Calculated properties

Compound & Case & Theory & Remark & Result \\
\hline
reaction HCOOH* → CHOH* + O* on Rh(211) precovered with 1.7 hfac per nm² & 1.78 nm² cell, hfac: hexafluoroacetylacetonate & RPBE//rev-vdW-DF2 & the search may have missed a lower arrangement of the layer; any barrier to entering the layer is left out & E$_{TS}$ − E(gas-phase reactant) 0.99 eV \\
HCOOH* → COOH* + H* on Mo(110) already carrying 2.7 × 10¹⁴ CH$_{2}$CHCH$_{2}$/cm² & surface cell area 1.12 nm² & r²SCAN+rVV10//rev-vdW-DF2 & the same calculation in rev-vdW-DF2 missed its lab check on clean surfaces' barriers; any barrier to entering the layer is left out & E$_{TS}$ − E(gas-phase reactant) -1.38 eV \\
H loss from SiH$_{3}$Cl* to give SiH$_{2}$Cl* and H* on the Si-terminated (112) facet of tetragonal-phase MoSi$_{2}$ already carrying 12.1 O adatoms per nm² & surface cell area 1.24 nm² & rev-vdW-DF2 & this method missed its lab check on clean surfaces' barriers; the layer has a lower arrangement that the search missed; the surface itself rearranges; may include a further rebuilding of the surface & E$_{TS}$ − E(gas-phase reactant) 0.85 eV \\
SiBr$_{3}$Cl* → SiBr$_{2}$Cl* + Br* on the Si-terminated C54-TiSi$_{2}$(111) surface & - & RPBE//rev-vdW-DF2 & - & E$_{TS}$ − E(gas-phase reactant) 0.89 eV \\
reaction Ru(C6H6)(chd)* → Ru(cyclo[CCHCHCHCHCH])(chd)* + H* on Ru(0001) precovered with 3.8 CO per nm² & 1.59 nm² cell, chd: 1,3-cyclohexadiene & rev-vdW-DF2 & this method missed its lab check on clean surfaces' barriers; any barrier to entering the layer is left out & E$_{TS}$ − E(gas-phase reactant) -1.10 eV \\
Ir(111) surface step N$_{2}$H$_{4}$(a) → NH$_{2}$NH(a) + H(a) (1.9 MeCp/nm² preadsorbed) & surface cell area 1.61 nm² & r²SCAN+rVV10//rev-vdW-DF2 & the same calculation in rev-vdW-DF2 missed its lab check on clean surfaces' barriers; any barrier to entering the layer is left out & E$_{TS}$ − E(gas-phase reactant) -0.70 eV \\
reaction Cu(acac)2* → Cu(CH3C(O)CHC(CH2)O)(acac)* + H* on Al-terminated θ-CuAl2(001) precovered with 21.9 Cu per nm² & 1.83 nm² cell, acac: acetylacetonate & RPBE//rev-vdW-DF2 & counts from the reactant's rearranged layer; the top may be too high, as its layer is in a higher form than the reactant's; the layer is metastable & E$_{TS}$ − E(gas-phase reactant) 0.63 eV \\
surface reaction Si$_{3}$H$_{8}$_ads → SiH$_{3}$SiH$_{2}$_ads + SiH$_{3}$_ads at the Co/Si-terminated (110) surface of CoSi$_{2}$ & - & rev-vdW-DF2 & this method missed its lab check; a lower path, on which other bonds change too, may exist; it probably has a faster way to split; only an estimate, as no saddle converged; a reactant or product has no intact minimum & E$_{TS}$ − E(gas-phase reactant) -0.30 eV \\
surface reaction Al(C$_{2}$H$_{5}$)$_{2}$I_ads → Al(C$_{2}$H$_{5}$)I_ads + C$_{2}$H$_{5}$_ads at the Al/Sc-terminated (111) surface of Al$_{3}$Sc & - & r²SCAN+rVV10//rev-vdW-DF2 & the same calculation in rev-vdW-DF2 missed its lab check & E$_{TS}$ − E(gas-phase reactant) -1.37 eV \\
reaction Ni(iPr-amd)2* → Ni(CH3CH(CH2)NC(CH3)NCH(CH3)CH3)(iPr-amd)* + H* on Al/Ni-terminated NiAl(110) precovered with 0.6 iPr-amd per nm² & 1.64 nm² cell, iPr-amd: N,N'-diisopropylacetamidinate & RPBE//rev-vdW-DF2 & - & E$_{TS}$ − E(gas-phase reactant) 3.16 eV \\
reaction cyclo[CH(SiI3)CHCHCHCH]* → (Cp)* + SiI3* on Sc/Si-terminated ScSi(010) (axes c < a < b) & - & RPBE//rev-vdW-DF2 & it probably has a faster way to split; only an estimate, as no saddle converged; a reactant or product has no intact minimum & E$_{TS}$ − E(gas-phase reactant) -0.21 eV \\
reaction CO2* → CO* + O* on Al-terminated RuAl(100) precovered with 16.7 O per nm² & surface cell area 1.07 nm² & r²SCAN+rVV10//rev-vdW-DF2 & the same calculation in rev-vdW-DF2 missed its lab check on clean surfaces' barriers; the layer has a lower arrangement that the search missed; the surface itself rearranges; the layer rearranges into a lower form than its reference; a reactant or product has no intact minimum & E$_{TS}$ − E(gas-phase reactant) -1.88 eV; E$_{TS}$(covered) − E$_{TS}$(clean), both relative to the gas phase -1.28 eV \\